Computed values

SrCaB4C4 [I422] | r²SCAN | bulk modulus: 138 GPa